DFT results

Calculations on the Pt-Cu-Ni compound Pt2Cu5Ni [I4/mmm] (+2% biaxial (100) strain at constant perpendicular cell length) with HSE yield a calculated energy band gap of 0.00 eV.

With HSE, we obtain for TiNiGe [Pnma] (+1% uniaxial strain along [010]) (remark: doubtful: the k-points may have missed a band edge, or a crossing of bands) a calculated energy band gap of 0.15 eV.

With HISS, we obtain for Ag2ZnSnSTe3 [Cm] a calculated energy band gap of 0.86 eV.

Calculations on As3 Au1 In4 Sb2 [Imm2] with r2SCAN+D3(BJ) yield a calculated energy band gap of 0.00 eV.

With B1WC, we obtain for Bi1 S1 Sb1 Se1 Te1 [Cm] (biaxially strained by -1% in the (100) plane) a calculated energy band gap of 0.74 eV.

With HSE, we obtain for the Y-Sc-Ag compound Y2ScAg [P4mm] a calculated energy band gap of 0.00 eV.

With optB88-vdW, we obtain for Hf4SnPbAs6 (hafnium tin lead arsenide) [I-42m] a calculated energy band gap of 0.00 eV.

Calculations on NaLiCdO2 [P3m1] (+1.5% biaxial strain in the (11-20) plane) with TM yield a calculated energy band gap of 0.89 eV.